DFT results

amorphous mixed oxide of indium, gallium and zinc in the atomic proportions 5:1:6, O atom (neighbours Zn at 2.03 Å (which has 5 O), In at 2.15 Å (5 O), In at 2.16 Å (6 O), In at 2.21 Å (5 O)), defect-free quenched configuration #5, spectral broadening 1 eV, measured ZnO peak used as the energy calibration standard | r2SCAN with a full core hole (remark: not checked against measurements; a learned potential made the glass) | O K-edge σ_abs at peak 1 of 4 0.90 Mb | O K-edge XANES peak height (absolute cross section, 2nd of 4 peaks) 0.84 Mb | O K-edge XANES intensity at the top of peak 3 of 4 (as a cross section) 0.69 Mb | oxygen K-edge X-ray absorption cross section at peak 4 of 4 0.37 Mb
the aqueous cleavage of the Si-Ge bond of SiH2(GeH3)-GeH3 (a cluster model of SiGe) by F⁻, 2 further explicit waters, etchant at 1 mol/L, associative path | ωB97M-V/SMD//B3LYP-D4 (remark: this method missed its lab check; no saddle was found, so a constrained structure stands in for it; a structure keeps a stray imaginary mode) | relative Gibbs energy of the third transition state (Si-O bond formation, 25 °C, separated reactants = 0) 52.7 kJ/mol
α-quartz SiO2(0001) with 9.7 F per nm², after adsorption of 0.7 HF per nm², simulation cell with a 1.44 nm² cross-section parallel to the surface | r2SCAN+rVV10 (remark: a rebuilt layer, which a real surface needn't reach; from a provisional projection) | mean pre-modification ICOHP of the unbroken back bonds to Si for a lifted surface O atom that binds 1 added H -9.05 eV | mean ICOHP per surviving O–Si back bond on the modified surface (lifted surface O bonded to 1 of the added H atoms) -9.60 eV
amorphous mixed oxide of indium, gallium and zinc in the atomic proportions 5:1:3, O atom (neighbours Zn at 1.90 Å (which has 4 O), Zn at 1.94 Å (4 O), Zn at 1.95 Å (4 O), In at 2.64 Å (6 O)), defect-free quenched configuration #6, spectral broadening 1 eV, measured ZnO peak used as the energy calibration standard | r2SCAN with half a core hole (remark: not checked against measurements; a learned potential made the glass) | O K-edge σ_abs at peak 1 of 3 1.00 Mb | O K-edge XANES peak height (absolute cross section, 2nd of 3 peaks) 1.05 Mb | O K-edge XANES intensity at the top of peak 3 of 3 (as a cross section) 0.49 Mb
alpha-alumina, (Y_Al + C_Al) complex, lowest formation energy configuration for each q | r²SCAN (remark: not checked against measurements) | relaxation volume (charge state -1, electron reservoir at the VBM) 15.4 Å3 | relaxation volume ΔV_rel of the -1 charge state, Fermi energy at the conduction band edge 7.5 Å3 | sensitivity of the defect formation energy to biaxial tensile strain in the (001) plane, charge state -1, electron chemical potential at the VBM -389 meV/% | strain sensitivity of the defect formation energy under [100] uniaxial tensile stress, signed minimum over orientations (q = -1, Fermi level at VBM) -185 meV/% | max ∂E_form/∂ε for [100] uniaxial stress, tension positive, maximum taken over orientations, charge state q = -1, εF = VBM -79 meV/%
CH3OH* dissociation to CH3O* + H* on F/Rh(111) with 11.9 F atoms/nm², 1.01 nm² of surface per periodic cell | optB88-vdW//rev-vdW-DF2 (remark: not checked against measurements) | ΔE_rxn (species adsorbed separately) 1.47 eV
Ag substituting for one Ru atom at a depth of 2.1 Å in Al/Ru-terminated RuAl(110) | RPBE on rescaled rev-vdW-DF2 geometries (remark: the same calculation in rev-vdW-DF2 missed its lab check on pure metals) | energy to replace one ruthenium atom with silver using the elemental solids as reservoirs 0.65 eV | E_seg (vs. equivalent site 4.2 Å deep, negative when this site is preferred) -0.09 eV
a-InGaO (In:Ga = 1:1), O atom (bonded to 3 In and 1 Ga; 2.80 Å from the defect) at an O vacancy holding one H (charge -1; as H on metal; the missing O was bonded to 3 In and 1 Ga; nearest metals Ga at 1.5 Å, In at 2.4 Å, In at 2.4 Å, In at 2.5 Å and Ga at 3.6 Å) | r²SCAN (remark: such values missed their lab check; a learned potential made the glass; it may ionize in a larger cell; metals trap two of the electrons, and in HSE06 such forms are almost never as stable as charge +1) | ¹⁷O C_Q -2.02 MHz | asymmetry parameter of the nuclear quadrupole interaction 0.50
alpha-tin monoxide, V_O center, N↑ − N↓ equivalent to 1 μB at q = +1 and 0 μB at q = 0 | HISS (remark: one charge is never the lowest (negative U); from an extrapolated curve; such barriers missed their lab check, and real ones can be far lower) | classical electron capture barrier at charge +1 from the configuration coordinate diagram 0.01 eV
rutile SnO2 (P42/mnm), Cu on Sn's site, charge 0, spin 3/2, about C2v symmetry, nucleus: O with 1 Cu at 1.92 Å and 2 Sn at 2.05 Å, 1.92 Å from the atom with the most spin | PBEsol on HSE06 geometries (remark: the ground state is unsure) | ¹⁷O isotropic hyperfine coupling constant -22.5 MHz | axial component of the ¹⁷O hyperfine tensor, (A∥ − A_iso)/2 -6.27 MHz | quadrupolar coupling constant χ of oxygen-17 6.72 MHz | spin density integrated over the atom's Voronoi cell 0.169 electrons
Si(001)–Si4O5N2 interface, Si atom (bonded to 1 F at 1.62 Å and 3 Si at 2.34 to 2.46 Å; bonded to the added F; 1.2 Å into the Si from the interface) at an O vacancy with added 2 F (charge 0; 1.5 Å into the amorphous Si4O5N2 from the interface) in a stack | HSE06 ΔSCF (remark: atoms' shifts narrowly missed their lab check; one small model of the interface; the frozen core made Si's shifts 12% too large in test molecules) | BE(Si 2p) − mean BE(Si 2p inside defect-free Si) 1.21 eV
O interstitial near the SiO2/4H-SiC(11-20) interface, site in a-SiO2 at 1.0 Å from interface no. 2, coordinated by 2 Si in the +2 state and by 2 Si in the -2 state | HISS (remark: one site in one model; a metastable level in HSE06; its rebonding leaves an atom further out short of a bond; the same calculation in HSE06 missed its lab check) | Et − Ev (0/-1), 4H-SiC 3.51 eV | Et − Ev (-1/-2), 4H-SiC 2.28 eV
tetragonal Ti2CN (I41/amd), Os_i center, ordered phase of the alloy | PBEsol on r2SCAN geometries (remark: not checked against measurements) | dissolution energy of Os, referenced to bulk Os 10.06 eV
bare (111)-oriented platinum surface, surface Pt atom (bonded to H and 9 Pt; 0.1 Å above the adsorbate-free surface's top heavy atom) beside the adsorbed product of the step NH2* → NH* + H* (earlier: NH2 is adsorbed alone), 0.94 nm⁻² coverage | r2SCAN on r2SCAN+rVV10 geometries (remark: the program warned about the relaxation's electronic state; the product may have lower forms) | ground-state QTAIM charge of Pt -0.05 e | net Bader charge of the core-ionized platinum atom, core-hole charge included -0.04 e
monoclinic (P21/c) HfO2 with Sc on 6.25% of the cation sites and P on 6.25% of the cation sites, stress-free, one quasi-random Hf28Sc2P2O64 cell | HSE06 on r2SCAN+rVV10 geometries (remark: not checked against measurements) | shift of the highest occupied level from its position in the polar Pca2_1 phase, using anion alignment -0.06 eV | E_CBM − E_CBM(polar Pca21 phase), aligned at the anions -0.43 eV
AlN (aluminum nitride), (V_Al + Hf_Al) complex, charge +1, spin 3/2, about Cs symmetry, nucleus: N with 3 Al at 1.87 to 1.89 Å, with the most spin, mean of 2 alike | HSE06 (remark: the ground state is unsure) | PAW-sphere p spin population of the atom 0.521 electrons
W monomer on Mo(110) with a quarter of the first-layer atoms replaced by Ag | RPBE (remark: the same calculation in r2SCAN+rVV10 missed its lab check on metal adatoms; the adatom is metastable, as it's lower once it enters or rearranges the surface; the added element's arrangement is assumed) | adsorption energy relative to the free atom (negative = bound) -6.094 eV
Ga2O3 in the amorphous state, O atom (bonded to 3 Ga; 3.46 Å from the defect) at interstitial H (charge -1; as H on metal; nearest metals Ga at 1.6 Å, Ga at 1.8 Å, Ga at 3.3 Å, Ga at 3.3 Å and Ga at 3.4 Å) | r²SCAN (remark: such values missed their lab check; a learned potential made the glass; usually not the lowest form at this charge) | ¹⁷O C_Q 5.61 MHz | asymmetry parameter of the nuclear quadrupole interaction 0.07
amorphous mixed oxide of indium, gallium and zinc in the atomic proportions 3:1:1, In atom (bonded to 6 O; 3.81 Å from the defect) at an O vacancy with one H 4.0 Å away (charge -1; as H on metal; the missing O was bonded to 2 In and 2 Zn; the metals nearest to the vacant site are Ga at 1.6 Å, In at 1.6 Å, Zn at 2.1 Å, Ga at 3.2 Å and Zn at 3.4 Å) | HSE06 on r2SCAN geometries (remark: such values missed their lab check, which had only other elements; a learned potential made the glass; it may ionize in a larger cell; metals trap two of the electrons, and in HSE06 such forms are almost never as stable as charge +1) | C_Q(¹¹⁵In) 171 MHz
baddeleyite-type hafnium oxide, (S_O + Ba_Hf) complex, charge +1, spin 1/2, on the O site with 3 Hf at a mean 2.08 Å, about C1 symmetry, nucleus: O with 1 S at 1.66 Å, 2 Hf at 2.19 to 2.27 Å and 1 Ba at 2.59 Å, 1.66 Å from the atom with the most spin | r2SCAN on HSE06 geometries (remark: this charge is never the stable one; in a test radical the isotropic part was over 25% off the all-electron value) | ¹⁷O isotropic hyperfine coupling constant -29.5 MHz | axial component of the ¹⁷O hyperfine tensor, (A∥ − A_iso)/2 -21.2 MHz
In2O3 in the amorphous state, In atom (neighbours O at 2.08, 2.08, 2.12, 2.18 and 2.18 Å; nearest metal In at 3.24 Å; 2.55 Å from the defect) at interstitial H (charge +1; as a hydroxyl; nearest metals In at 2.5 Å, In at 2.6 Å, In at 2.7 Å, In at 2.8 Å and In at 3.0 Å) | LAK ΔSCF on r2SCAN geometries (remark: not checked against measurements; a learned potential made the glass; without the cell's charged background, about 0.2 eV higher per unit of positive charge) | In 3d XPS binding energy shift vs. the mean over In atoms in the defect-free film 0.29 eV
reaction Ru(EtCp)2* → Ru(cyclo[C(CHCH3)CHCHCHCH])(EtCp)* + H* on Ru(0001) | harmonic transition-state theory on RPBE//rev-vdW-DF2 (remark: an adsorbate's ring lies on the surface, and has nearly left its metal) | log10(k_rev/s⁻¹) at 300 °C, per site at unit coverages -0.6
Ge (germanium), (O_i + N_Ge) complex, at the measured lattice, charge 0, spin 1/2, about C1 symmetry, nucleus: Ge with 4 Ge at 2.45 Å, 4.03 Å from the atom with the most spin, the higher in isotropic coupling's size of 2 such | PBEsol on HSE06 geometries (remark: the isotropic part lacks core polarization) | ⁷³Ge isotropic HF parameter a -14.6 MHz | b(⁷³Ge) (hyperfine tensor with A∥ = a + 2b) -1.56 MHz
bare β-Si3N4(10-10), C atom (bonded to 3 H and Si; C-Si 1.86 Å) of intact adsorbed SiMe3Cl, coverage 0.76 per nm² | r2SCAN on r2SCAN+rVV10 geometries (remark: at best metastable, as a reacted form is lower) | ground-state QTAIM charge of C -0.76 e | net Bader charge of the core-ionized carbon atom, core-hole charge included -1.43 e | increase in the adsorbate's Bader electron population with the core hole (an overestimate of the charge transfer) 0.10
GaF3(01-12) + 1 GaF3 unit, reaction GaI* + F* + SiI4(g) → GaI2* + SiFI3(g) at the added Ga atom (originally bonded to 6 F), simulation cell with a 2.01 nm² cross-section parallel to the surface | rev-vdW-DF2//r2SCAN+rVV10 (remark: not checked against measurements) | reaction energy for uptake of the ligand -0.96 eV
zinc-blende SiGe (F-43m), vanadium (V, which isn't a vacancy) on Si's site, an ordered alloy, charge -1, spin 1, about Td symmetry, nucleus: Si with 4 Ge at 2.39 to 2.40 Å, 7.87 Å from the atom with the most spin, mean of 12 alike | HSE06 (remark: the isotropic part lacks core polarization) | ²⁹Si HFC Axx (principal value of smallest magnitude) 1.00 MHz | ²⁹Si hyperfine parameter A2 (principal values ordered by magnitude) 1.00 MHz | ²⁹Si A-tensor eigenvalue of greatest magnitude 1.55 MHz
short-circuited W(110)/HfO2(001)/W(110) capacitor with a polar Pca2_1 film, 8 cation planes thick, bcc W strained to fit the film, abrupt single-domain model, polarization counted from cubic fluorite, with 1/2 O removed for each outermost cation at its top interface, polarized toward the top interface, planes counted from the interface that the polarization points away from | r2SCAN+rVV10 (remark: not checked against measurements) | average Bader charge of the cations in cation plane 7 2.64 e | average Bader charge of the cations in cation plane 8 2.08 e
amorphous SiOC (9 at.% C, no H, modeled as Si42C10O64), reaction Si-O + HBr → Si-Br + H-O of one molecule with one Si-O bond, at one Si–O–Si linkage of 125°, 1.68 Å breaking bond selected for a low-energy saddle point, target Si bonded to 3 O and 1 C, leaving O to 2 Si | PBE0-D3(BJ) on r2SCAN+rVV10 geometries (remark: not checked against measurements; the glass is a bond-switching model) | reactant complex energy with respect to the isolated molecule and the empty glass -0.54 eV
amorphous In-Ga-Zn oxide (In:Ga:Zn = 10:1:1), In atom (with a share of the trapped electrons; neighbours O at 2.20, 2.29, 2.30, 2.37 and 2.38 Å; nearest metal Ga at 2.80 Å; 2.0 Å from the defect) at an O vacancy with one H 3.3 Å away (charge -1; as H on metal; the missing O was bonded to 2 Ga and 1 Zn; the metals nearest to the vacant site are Ga at 1.6 Å, In at 2.0 Å, Ga at 2.2 Å, Zn at 3.3 Å and In at 3.7 Å) | HSE06 ΔSCF on r2SCAN geometries (remark: not checked against measurements; a learned potential made the glass; it may ionize in a larger cell; metals trap two of the electrons, and in HSE06 such forms are almost never as stable as charge +1; includes a lasting rearrangement of the glass; without the cell's charged background, about 0.2 eV higher per unit of positive charge) | In 3d XPS binding energy shift vs. the mean over In atoms in the defect-free film -0.24 eV
bare (100)-oriented copper surface, C atom (bonded to 3 F and C; one of 2 alike) of intact adsorbed hexafluoroacetylacetone (enol), 0.99 nm⁻² coverage | PBEsol ΔSCF on r2SCAN+rVV10 geometries (remark: not checked against measurements) | core-level C 1s binding-energy shift (relative to C bonded to 3 F and C in gaseous Hhfac, a mean over 2 such atoms, after adding the adsorbate-free surface's work function) -2.85 eV
protolytic elimination of HCl from AlCl2F + HF to form AlClF2 in the gas phase | ωB97M-V//ωB97X-D3(BJ) (remark: this method missed its lab check on activation energies; the saddle lies below the separated products) | activation enthalpy at 298 K relative to the separated reactants on the singlet surface -45.3 kJ/mol
β-ZrF4(100) with one added ZrF4 unit, reaction Zr(HCOO)2* + 2 F* → ZrF2(HCOO)2(g) at the added Zr atom (originally bonded to 6 F), 1.54 nm² cell | HSE06-D3(BJ)//r2SCAN+rVV10 (remark: not checked against measurements) | etch product desorption energy 2.87 eV